DFT results

Sn2ZnCdTe4 [No. 156], m/n superlattice, m = 1, n = 1 by r²SCAN+rVV10 -> calculated density 5.538 g cm⁻³, mean nearest-neighbour distance 2.770 Å, lattice parameter a 4.331 Å, average distance from Zn to its 4 nearest neighbors 2.638 Å, average distance from Cd to its 4 nearest neighbors 2.765 Å
AgAuAl2 [No. 6], m/n superlattice, m = 3, n = 3 by r²SCAN -> V/N 17 Å3/atom